a-In-Ga-O (cation ratio In:Ga = 2:1), O atom (bonded to 3 In; 3.20 Å from the defect) at interstitial H (charge -1; as H on metal; nearest metals In at 1.8 Å, In at 2.0 Å, In at 3.0 Å, In at 3.4 Å and Ga at 3.5 Å)
functional: HSE06 on r2SCAN geometries
remark: such values missed their lab check; a learned potential made the glass; usually not the lowest form at this charge; includes a lasting rearrangement of the glass
C_Q (e²qQ/h) of ¹⁷O: 5.45 MHz

a-In-Zn-O (cation ratio In:Zn = 1:5), Zn atom (bonded to 5 O; 2.59 Å from the defect) at interstitial H (charge -1; as a hydroxyl; nearest metals Zn at 2.4 Å, Zn at 2.4 Å, Zn at 2.4 Å, Zn at 2.6 Å and Zn at 2.7 Å)
functional: HSE06 on r2SCAN geometries
remark: such values missed their lab check; a learned potential made the glass; metals trap two of the electrons, and in HSE06 such forms are almost never as stable as charge +1; includes a lasting rearrangement of the glass
zinc-67 quadrupolar coupling C_Q: 17.9 MHz

initially adsorbate-free Mo(100) slab with N added at an areal density of 1.3 nm⁻², recoil ejection of Mo from the surface, θ = 0° kick along the outward normal to Mo, 6.792 eV, anchored by 9 Mo-Mo and 1 Mo-N bonds, 0.60 Å below the highest atom, 0.79 nm² cell, 0 K, single trajectory
functional: r2SCAN molecular dynamics
potential energy gain after 15.27 fs: 0.92 eV
potential energy gain after 31.71 fs: 2.08 eV
potential energy gain after 48.55 fs: 3.17 eV
potential energy gain after 68.2 fs: 4.18 eV
potential energy gain after 93.46 fs: 5.04 eV
potential energy gain after 127.15 fs: 5.62 eV

amorphous In-Ga-Zn-O (In:Ga:Zn = 1:3:6), O atom (bonded to 1 In, 2 Ga and 1 Zn; 3.32 Å from the defect) at an O vacancy (charge 0; the missing O was bonded to 2 Ga and 2 Zn; nearest metals Ga at 1.5 Å, Zn at 1.6 Å, Zn at 2.3 Å, Ga at 2.7 Å and Ga at 3.5 Å)
functional: r2SCAN
remark: not checked against measurements; a learned potential made the glass; with the core hole its sign may differ
initial-state oxygen 1s core-electron binding energy minus its mean value in the film without defects: 0.85 eV
O 1s binding energy shift in the initial-state approximation, relative to the same atom without the defect: -0.05 eV

ZnO, Na_Zn, C3v-symmetric defect, net charge -1
functional: HSE06 at r2SCAN's lattice
mean Na–O distance (defect Na to 4 O neighbours): 2.177 angstrom

Ga2O3 with an amorphous structure, O atom (bonded to 3 Ga; 3.20 Å from the defect) at an O vacancy (charge 0; the missing O was bonded to 3 Ga; nearest metals Ga at 1.4 Å, Ga at 1.7 Å, Ga at 2.3 Å, Ga at 3.0 Å and Ga at 3.6 Å)
functional: HSE06 on r2SCAN geometries
remark: such values missed their lab check; a learned potential made the glass
C_Q (e²qQ/h) of ¹⁷O: 5.23 MHz

ZrSiO4 (space group I41/amd), vacancy of O next to interstitial H, charge 0, spin 1/2, about Cs symmetry, nucleus: Zr with 7 O at 2.14 to 2.29 Å, with the most spin
functional: DD-PBE0 on HSE06 geometries
remark: hardly checked against measurements for such a metal; this charge is never the stable one; the orbital term is left out, and may be large; the isotropic part lacks core polarization
⁹¹Zr anisotropic hyperfine coupling constant b (A∥ = a + 2b): -16.3 MHz

4H-SiC (space group P63mc), P on C's site next to P on Si's site, 4H polytype, charge 0, Cs symmetry, local vibrational mode: the highest of 3, mostly of atoms other than the defect's P, in a phonon gap
functional: HSE06 at r2SCAN's lattice
remark: its lab check passed, but had no case like this
ω_harm: 725 1/cm

ZrCp(NMe2)3 adsorbed on hydroxylated bixbyite In2O3(111), with 3.4 bridging OH per nm², coverage 0.56 per nm², intact
functional: HSE06-D3//r2SCAN+rVV10
remark: not checked against measurements; a bond of the surface opens
adsorbate binding energy E_b (more negative = stronger binding): -1.76 eV

a-InGaZnO4 (cooling rate 3 K/ps), O atom (bonded to 1 In and 2 Ga; 3.09 Å from the defect) at an O vacancy (charge 0; the missing O was bonded to 1 In, 1 Ga and 1 Zn; nearest metals Ga at 1.6 Å, Zn at 1.6 Å, In at 1.9 Å, Ga at 3.5 Å and Ga at 3.6 Å)
functional: r2SCAN
remark: not checked against measurements; a learned potential made the glass; with the core hole its sign may differ
initial-state oxygen 1s core-electron binding energy minus its mean value in the film without defects: 0.28 eV
O 1s binding energy shift in the initial-state approximation, relative to the same atom without the defect: -0.18 eV

elementary step MoI4* → MoI3* + I* on the Si termination of tetragonal MoSi2(112) at 8.1 nm⁻² Cl precoverage, supercell area of 1.24 nm²
functional: r2SCAN+rVV10//rev-vdW-DF2
remark: the same calculation in rev-vdW-DF2 missed its lab check on clean surfaces' barriers; the surface itself rearranges; it may split as it lands; the layer has a lower arrangement that the search missed; the layer rearranges into a higher form than its reference, and a lower one may exist; may include a further rebuilding of the surface; no saddle, and the path may rise further
top of the proposed energy profile, referenced to the adsorbed reactant: 1.74 eV

low-cristobalite SiO2(101) (single-silanol coverage: 4.9 nm⁻²), band of the O-H stretch of weakly hydrogen-bonded OH bonded to Mg and Si (one mode per cell) at the reacting site after the step Mg-O-H* + Hf(NMe2)4 → Mg-O-Hf(NMe2)3* + HNMe2 (earlier: MgCp2 binds at O-H and loses Cp as CpH, then H2O replaces the grafted group's Cp with OH, releasing CpH), 1.6 nm² surface cell
functional: r2SCAN+rVV10
remark: not checked against measurements; the product may have lower forms
out-of-plane IR intensity per cell: 0.1 km/mol

cubic Sc2O3 (space group No. 206), H_i-V_O, charge -1, C1 symmetry, local vibrational mode: the 2nd highest of 3
functional: PBEsol at r2SCAN's lattice
harmonic frequency calculated in the 80-atom host supercell with one k-point: 971 1/cm

perovskite SrZrO3 with 1 Si for Zr in 8 formula units, stress-free, space group R-3, pseudocubic axes a ≤ b ≤ c, single domain at 0 K and fixed strain
functional: PBEsol
remark: not checked against measurements
ε_r along c between E = −1 and +1 MV/cm: 49.5
electric-field-induced polarisation in the c direction at 1 MV/cm: 4.29 μC/cm²
W_st (1 MV/cm, E ∥ c): 2.13 J/cm³

HfC (space group No. 225), vacancy-mediated zinc diffusion, substituting for C, as a complex with a vacant C site
functional: r2SCAN
Bader atomic charge of zinc in the transition-state configuration: -0.65 e
transition-state zinc magnetic moment: 0.01 μB
relaxation volume at the saddle point: 18.9 Å3
d_min(Zn-C) at the TS: 2.01 angstrom
d_min(Zn-Hf) at the TS: 2.50 angstrom

reaction AlH2(N(CH3)2)* → AlH(N(CH3)2)* + H* on Al-terminated D023-ZrAl3(110)
functional: RPBE//rev-vdW-DF2
reaction barrier measured from the adsorbed reactant: 0.27 eV
transition-state level on the energy profile, with the gas-phase reactant as zero: -1.38 eV

gas-phase dissociative ionization e⁻ + Ru(allyl)Br(CO) → Ru(allyl)(CO) + Br⁺ + 2 e⁻
functional: CCSD(T)//ωB97X-D3(BJ)
remark: not checked against measurements; some of this molecule's thresholds have a large triples correction
thermochemical threshold at 0 K: 15.28 eV

Si(100)-(2×1), with one H on each dimer atom, loss peak (mostly the Si-H stretch of SiH bonded to three Si) in the infrared difference spectrum (after less before, reacting groups only, field normal to the surface, 20 cm-1 line width) of the step Si-H* + Ir(acac)3 → Si-Ir(acac)2* + Hacac, 1.2 nm² cell
functional: r2SCAN+rVV10
remark: not checked against measurements; the product may have lower forms
IR intensity loss per cell (equivalent single line of the same peak height): 88 km/mol

solid Y(C13H28N3)(C5H5)2 (C13H28N3 has SMILES CC(C)N=C([N-]C(C)C)N(C(C)C)C(C)C), molecular crystal, space group P21/c, 4 formula units per primitive cell
functional: PBE0-D4//rev-vdW-DF2
remark: the same calculation in rev-vdW-DF2 missed its lab check on differences between like compounds
static sublimation energy without vibrational contributions: 117.5 kJ/mol
sublimation enthalpy at 298 K from the static energy with a −2RT correction: 112.6 kJ/mol
D4 dispersion contribution to the static sublimation energy: 133.6 kJ/mol

OH/NH-terminated β-Si3N4(0001) with 6.0 OH nm⁻² and 6.0 NH nm⁻², C atom (in C16H40N4Ta, which has no bond to the surface; bonded to 3 H and C; one of 9 alike) of reacted Ta(NtBu)(NEt2)3 (turned into C16H40N4Ta (with H from the slab, with no bond to the surface)), coverage 0.67 × 10¹⁴ cm⁻²
functional: HSE06 ΔSCF on r2SCAN+rVV10 geometries
remark: not checked against measurements; the surface is metastable, as it has a lower form; other products may be lower
core-level C 1s binding-energy shift (relative to C bonded to 3 H and C in gaseous Ta(NtBu)(NEt2)3, a mean over 9 such atoms): 0.91 eV

amorphous In-Ga-Zn-O (In:Ga:Zn = 1:1:2), H atom (neighbours Zn at 1.67 Å (which has 3 O), Zn at 1.87 Å (4 O), Zn at 2.01 Å (3 O); nearest O at 2.46 and 2.55 Å) at an O vacancy with one H 2.1 Å away (charge -1; as H on metal; the missing O was bonded to 1 Ga and 3 Zn; the metals nearest to the vacant site are Ga at 1.5 Å, Zn at 1.7 Å, Zn at 1.8 Å, Zn at 2.0 Å and Zn at 3.3 Å)
functional: LAK on r2SCAN geometries
remark: such values missed their lab check, which had only other elements; a learned potential made the glass; it may ionize in a larger cell; metals trap two of the electrons, and in HSE06 such forms are almost never as stable as charge +1
²H quadrupole coupling constant C_Q: 0.033 MHz
quadrupolar asymmetry parameter η_Q: 0.72

the aqueous cleavage of the Si-N bond of Si(CH3)(NH2)2-NHSiH3 (a cluster model of SiCN) by water (helped by NH3), 3 further explicit waters, etchant at 1 mol/L, associative path
functional: LC-ωPBE-D3(BJ)/SMD//B3LYP-D4
remark: this method missed its lab check; the change with temperature is unreliable; ωB97M-V's Si-N barriers are far below those from measured etch rates
log₁₀(k_TST/s⁻¹) per bond (80 °C, [etchant] = 1 M): -0.4

NiAl (space group No. 221), N at a vacancy of Ni near Ni on Al's site
functional: r2SCAN
N offset from the closest perfect-lattice Ni site: 1.25 angstrom

amorphous In-Ga-Zn-O (In:Ga:Zn = 10:1:1), In atom (bonded to 5 O; 3.30 Å from the defect) at an O vacancy (charge +2; the missing O was bonded to 3 In; nearest metals In at 1.8 Å, In at 2.4 Å, In at 2.5 Å, In at 3.2 Å and In at 3.3 Å)
functional: r2SCAN
remark: not checked against measurements; a learned potential made the glass; without the cell's charged background, about 0.2 eV higher per unit of positive charge; with the core hole its sign may differ
initial-state indium 1s core-electron binding energy minus its mean value in the film without defects: 0.25 eV
In 1s binding energy shift in the initial-state approximation, relative to the same atom without the defect: 0.17 eV